1. InGaZnO₄ (amorphous, quench rate = 3 K/ps), O atom (bonded to 4 In and 1 Zn; 2.58 Å from the defect) at an O vacancy (charge 0; the missing O was bonded to 2 In and 1 Ga; nearest metals Ga at 1.5 Å, In at 1.8 Å, In at 2.4 Å, Zn at 3.2 Å and Zn at 3.2 Å): LAK on r2SCAN geometries (remark: such values missed their lab check; a learned potential made the glass) oxygen-17 quadrupolar coupling C_Q -1.06 MHz